r²SCAN+D3(BJ)-ATM predicts that Sn(P) (next to 2 Al and 2 B) in Al3BP3As in Pmm2 (1/12 substitution) has a computed largest spacing between adjacent energy levels near the Fermi level of 0.221 eV and a computed HOMO-LUMO gap of 0.221 eV.
PBEsol gives the ScZrPSe(11-20) surface in R3m (film thickness 7.3 Å) an average DOS within approximately ±0.2 eV of the Fermi level of 0.564 states/eV per atom.
LDA gives InAl2As3 in Cmc21 a computed largest spacing between adjacent energy levels near the Fermi level of 0.996 eV and a computed HOMO-LUMO gap of 0.996 eV.
PBEsol predicts that the MoCo3Si5(11-20) surface in P3m1 (film thickness 7.5 Å) has a surface energy γ of 2.2 J/m2.
r²SCAN gives neutral v(V) (14-fold site) in Ti4V9 in R-3m (simulation box of 52 atoms) an average DOS within approximately ±0.4 eV of the Fermi level of 1.421 states/eV per atom.
HSE06 predicts that the In4GaNAs4(100) surface in I-4 (film thickness 13.6 Å) has an E_vac − E_CBM of 4.1 eV.
HLE17 gives a free-standing 2D crystal of TiS3 in Cmcm (2 monolayers) an E_vac − E_CBM of 6.3 eV.
r²SCAN+rVV10 predicts that CaPb3Mo2O10 in Pmm2 has a strong-absorption onset (α = 10 μm⁻¹) of 2.809 eV, a reflectivity at 589 nm of 17.40 %, a refractive index n (λ = 589 nm) of 2.431, an extinction coefficient at 589 nm of 0.000, a refractive index n (λ = 193 nm) of 2.173 and an extinction coefficient at 193 nm of 1.036.
r²SCAN gives the PdNi3(11-20) surface in R-3m (film thickness 3.9 Å) a surface energy γ of 2.1 J/m2.
MACE-MPA-0 (machine-learned potential) predicts that IrCo2Ga in F-43m has an E_form of -0.1 eV/atom.
r²SCAN gives Y3Sc3In2N8 in Pm a unit cell dimension a of 6.609 Å, a b of 3.325 Å and a c-axis lattice parameter of 9.974 Å.
HLE17 predicts that neutral V(Zr) (next to 8 Rh) in Zr3RuRh2 in P4/mmm (simulation box of 24 atoms) has an average DOS within approximately ±0.4 eV of the Fermi level of 0.791 states/eV per atom.
r²SCAN gives Hf2TaC2N in P3m1 an average DOS within approximately ±0.4 eV of the Fermi level of 0.259 states/eV per atom.
PET-MAD-S 1.6 (machine-learned potential) predicts that the Hf3N4(001) surface in C2/m (film thickness 16.2 Å) has a surface energy γ of 1.6 J/m2.
HSE06 predicts that the BaGeOsO6(11-20) surface in P312 (film thickness 10.3 Å) has a mean NN distance of 1.918 Å, a geometric slab thickness excluding atomic radii of 10.80 Å and a minimum distance between any two atoms of 1.660 Å.
HSE12 predicts that In4Al4Se3S5 in Pm (remark: doubtful: it includes the strain energy of another functional's geometry) has a ΔH_mix relative to InAlS2 (Pnma) and InAlSe2 (Pnma) of 12.28 meV atom⁻¹.
HSE06 gives the (11-20) surface of BaCdOPo in P63mc (6.7 Å film) a mean NN distance of 2.362 Å, a geometric slab thickness excluding atomic radii of 5.266 Å and a minimum distance between any two atoms of 2.071 Å.
DD-RSH-CAM predicts that Te(Se) (site 2 of 3) in ZrPt2S3Se3 in P3m1 (1/12 substitution) has a computed largest spacing between adjacent energy levels near the Fermi level of 0.688 eV and a computed HOMO-LUMO gap of 0.688 eV.
mTASK gives a free-standing 2D crystal of Sb6Se2Te7 in Cm (layer number N = 1) (remark: doubtful) an ionization energy of 4.8 eV.
r²SCAN+rVV10 predicts that the La4CoTe2(100) surface in I4/mmm (film thickness 12.1 Å) has a WF of 2.7 eV.
TPSSh predicts that Cu(Zn) in ScAg2ZnF7 in Imm2 (1/4 substitution) has a computed largest spacing between adjacent energy levels near the Fermi level of 2.618 eV, a computed HOMO-LUMO gap of 2.618 eV, a net spin magnetisation per cell of 1 μ_B and a largest atomic spin magnetic moment of 0.795 μ_B.
MS0 predicts that Y(In) in inverse perovskite Ti3InN (1/8 substitution) (remark: doubtful: it includes the strain energy of another functional's geometry) has a ΔE_sub of 2.0 eV.
HSE06+D3(BJ) gives a free-standing 2D crystal of La2SeSTe4 in Amm2 (2 monolayers) (remark: doubtful: the differences between the cells may be largely numerical noise or rounding) a WF of 5.0 eV.
HSE06 predicts that Ni6SiS2 in I4mm (remark: doubtful: it includes the strain energy of another functional's geometry) has an E_form of -0.4 eV/atom.